{"formula": "MgLaPd", "sg": "P6̄2m", "case": "(101̄0) surface plane, t_film = 19.8 Å", "xc": "rev-vdW-DF2", "remark": "doubtful: it includes the strain energy of another functional's geometry", "surface energy [J/m2]": 1.14}
{"formula": "MoNi₂Al", "sg": "P4/mmm", "case": "(110) surface plane, t_film = 3.8 Å", "xc": "MS-B86bl", "remark": "doubtful: it includes the strain energy of another functional's geometry", "surface energy [J/m2]": 2.12}
{"formula": "TaCo", "sg": "Cmcm", "case": "(010) surface, 12.4 Å film", "xc": "AM05", "remark": "doubtful: it includes the strain energy of another functional's geometry", "surface energy [J/m2]": 3.20}
{"formula": "SrCa₃Zn₂", "sg": "P4/mmm", "case": "(110) surface plane, t_film = 10.5 Å", "xc": "r²SCAN+D3(BJ)-ATM", "remark": "doubtful: it includes the strain energy of another functional's geometry", "surface energy [J/m2]": 0.64}
{"formula": "InSnBr3", "sg": "R-3", "case": "(10-10) surface, 4.5 Å film", "xc": "r2SCAN meta-GGA", "remark": "doubtful: it includes the strain energy of another functional's geometry", "surface energy [J/m2]": 0.06}
{"formula": "CaFeC", "sg": "P4/nmm", "case": "(101) surface plane, t_film = 12.6 Å", "xc": "r2SCAN meta-GGA", "surface energy [J/m2]": 1.41}
{"formula": "LaYGa₂", "sg": "P4/mmm", "case": "(110) surface plane, t_film = 10.2 Å", "xc": "optPBE-vdW", "remark": "doubtful: it includes the strain energy of another functional's geometry", "surface energy [J/m2]": 1.02}
{"formula": "TiTaO₄", "sg": "P2/c", "case": "(001) surface plane, t_film = 10.0 Å", "xc": "GGA-PBEsol", "remark": "doubtful", "surface energy [J/m2]": 1.36}
{"formula": "CeNi₂P₂", "sg": "I4/mmm", "case": "(100) surface plane, t_film = 7.8 Å", "xc": "PBEsol+SOC", "surface energy [J/m2]": 1.76}
{"formula": "Rh4Pt5", "sg": "I4/mmm", "case": "(110) surface, 11.6 Å film", "xc": "PET-MAD-S 1.6 (machine-learned potential)", "surface energy [J/m2]": 2.17}
{"formula": "Hf₅PtZn₄", "sg": "P4/mmm", "case": "(101) surface plane, t_film = 12.9 Å", "xc": "SOGGA", "remark": "doubtful: it includes the strain energy of another functional's geometry", "surface energy [J/m2]": 2.16}
{"formula": "Ca2CuO2Cl2", "sg": "I4/mmm", "case": "(100) surface, 7.6 Å film", "xc": "HSE06 hybrid DFT", "remark": "doubtful: it includes the strain energy of another functional's geometry", "surface energy [J/m2]": 0.68}
{"formula": "Rb₂CuCl₂Br₂", "sg": "Cmce", "case": "(001) surface plane, t_film = 10.7 Å", "xc": "r2SCAN meta-GGA", "surface energy [J/m2]": 0.16}
{"formula": "Nb₂Si", "sg": "I4/mcm", "case": "(100) surface plane, t_film = 12.3 Å", "xc": "DFT-LDA", "remark": "doubtful: it includes the strain energy of another functional's geometry", "surface energy [J/m2]": 3.19}
{"formula": "CaPtAl", "sg": "Pbcm", "case": "(010) surface plane, t_film = 11.3 Å", "xc": "MACE-MPA-0 (machine-learned potential)", "surface energy [J/m2]": 1.19}
{"formula": "Ti3Nb3Ge2Si", "sg": "P-62m", "case": "(10-10) surface, 17.7 Å film", "xc": "r2SCAN meta-GGA", "surface energy [J/m2]": 2.29}
{"formula": "LaGa2Al4", "sg": "Cmmm", "case": "(100) surface, 10.6 Å film", "xc": "r²SCAN+SOC", "surface energy [J/m2]": 0.90}
{"formula": "Hf₄NiGe₄", "sg": "C2/m", "case": "(110) surface plane, t_film = 13.8 Å", "xc": "BEEF-vdW", "remark": "doubtful: it includes the strain energy of another functional's geometry", "surface energy [J/m2]": 2.02}
{"formula": "Sr₂Cu₂ZnO₂S₂", "sg": "I4/mmm", "case": "(100) surface plane, t_film = 7.9 Å", "xc": "vdW-DF-cx", "surface energy [J/m2]": 1.14}
{"formula": "In₃AlP₄", "sg": "R3̄m", "case": "(112̄0) surface plane, t_film = 9.5 Å", "xc": "r²SCAN+D4", "surface energy [J/m2]": 0.77}
{"formula": "zinc-blende copper(I) iodide", "case": "(110) surface plane, t_film = 10.5 Å", "xc": "r2SCAN meta-GGA", "surface energy [J/m2]": 0.14}
{"formula": "Hf₄TiN₄", "sg": "I4/m", "case": "(001) surface plane, t_film = 6.8 Å", "xc": "GGA-PBEsol", "surface energy [J/m2]": 1.76}
{"formula": "V₂Rh₃", "sg": "Immm", "case": "(001) surface plane, t_film = 13.7 Å", "xc": "r2SCAN meta-GGA", "surface energy [J/m2]": 2.25}
{"formula": "Sc₄GeS₃", "sg": "I4/mmm", "case": "(100) surface plane, t_film = 13.1 Å", "xc": "SOGGA", "remark": "doubtful: it includes the strain energy of another functional's geometry", "surface energy [J/m2]": 0.80}